Computed values

At the MS1 level, CrPt5(110) [P4/mmm] (3.8 Å slab) (remark: doubtful: the cells may differ in a second way, such as a distortion that only some of them made, so their differences needn't come from the stated change) shows a magnetic moment per atom of 0.30 Bohr magnetons per atom.
At the DFT (PBEsol) level, HfAgZn [P-62m] shows a density of electronic states g(E) within roughly 0.2 eV on either side of the Fermi level of 0.465 states/eV per atom, a GH of 48.95 GPa, a Young's modulus (Voigt–Reuss–Hill average) of 129.7 GPa, a c11 of 206.9 GPa, a c12 of 85.43 GPa and a c13 of 98.54 GPa.